Calculated properties

Q: What does rSCAN give for B4P3As (P3m1, No. 156) (remark: doubtful: it includes the strain energy of another functional's geometry)?
A: The enthalpy of formation is -0.36 eV per atom.

Task: estimate the HSE06 result for a neutral As-on-P antisite (site 2 of 4) in Ga7AlP4As4 (R3m) (48-atom cell).
Answer: theoretical largest spacing between adjacent energy levels near the Fermi level 1.972 eV and theoretical gap between the highest occupied and lowest unoccupied levels 1.972 eV

Task: estimate the PBEsol result for Ti3Ir(110) surface (Fm-3m, No. 225) (11.0 Å thick layer).
Answer: specific surface energy 2.24 J m-2

Task: estimate the HSE06 result for VRhNiZn(110) surface (P4mm, No. 99) (5.7 Å thick layer) (remark: doubtful: it includes the strain energy of another functional's geometry).
Answer: specific surface energy 2.00 J m-2